First-principles data

We ran r²SCAN on HfTaSi4C6 in Cm and found that its reflectance at 589 nm is 23.59 %, its refractive index at 589 nm is 2.844, its extinction coefficient at 589 nm is 0.332, its refractive index at 193 nm is 1.871 and its extinction coefficient at 193 nm is 1.664.
We ran MVS on Au3BiSe4 in I-42m and found that its reflectance at 589 nm is 18.87 %, its refractive index at 589 nm is 2.267, its extinction coefficient at 589 nm is 0.711, its refractive index at 193 nm is 1.969 and its extinction coefficient at 193 nm is 1.461.
We ran GGA-PBEsol on Na2Ga2GeSn in P-6m2 and found that its reflectance at 589 nm is 68.50 %, its refractive index at 589 nm is 2.818, its extinction coefficient at 589 nm is 4.605, its refractive index at 193 nm is 0.509 and its extinction coefficient at 193 nm is 1.973.
We ran HSE on germanium-III ((100)-plane biaxial strain: +3%) and found that its reflectance at 589 nm is 55.46 %, its refractive index at 589 nm is 5.769, its extinction coefficient at 589 nm is 2.447, its refractive index at 193 nm is 1.001 and its extinction coefficient at 193 nm is 2.584. In experiments on unstrained Ge (diamond, Fd-3m), the refractive index is 4 (298 K).